At the DFT-r2SCAN level, NbNiGe in No. 139 shows an interband ε2 averaged over 800–2500 nm of 35.

According to DFT-r2SCAN, Nb3Ru2Ir in No. 65 has an interband ε2 averaged over 800–2500 nm of 19.

According to DFT-r2SCAN, Sr3Si4 in No. 71 has an interband ε2 averaged over 800–2500 nm of 17.

According to DFT-r2SCAN, V3Cr in R-3m has an interband ε2 averaged over 800–2500 nm of 54.

At the DFT-r2SCAN level, Y2ZnIn3 in No. 194 shows an interband ε2 averaged over 800–2500 nm of 28.

At the DFT-r2SCAN level, MgHf2Ir2 in No. 127 shows an interband ε2 averaged over 800–2500 nm of 27.

At the DFT-r2SCAN level, BaPdSi2 in Pmmn shows an interband ε2 averaged over 800–2500 nm of 11.

At the DFT-r2SCAN level, V4Mo3Sn in No. 123 shows an interband ε2 averaged over 800–2500 nm of 58.